DFT results

| Crystal | Case | Method | Remark | Result |
|---|---|---|---|---|
| [Co(H2O2)(O2)(H2O)4]⁺ cation in water | octahedral, quintet, ligand bound by 1 O and 1 OH, protonated at O and coordinated O; ligand, in any protonation state: peroxide | ωB97M-V/SMD//B3LYP-D4 with no outer waters | a ligand is largely a radical, so the oxidation state is only formal | Wiberg index of the cobalt–oxygen bond to the ligand 0.22; Wiberg bond order from Co to the ligand's OH 0.16; lowest Wiberg index between cobalt and an aqua ligand 0.14; highest Wiberg bond index (WBI) between Co and a coordinated water molecule 0.17 |
| neutral complex [Co(HO2)2(H2O)3] in water | trigonal bipyramidal, quartet, ligand bound by 2 O, protonated at O ×2; ligand, in any protonation state: peroxide | ωB97M-V/SMD//B3LYP-D4 with no outer waters | - | Wiberg index of the cobalt–oxygen bond to the ligand 0.35; lowest Wiberg index between cobalt and an aqua ligand 0.13; highest Wiberg bond index (WBI) between Co and a coordinated water molecule 0.17 |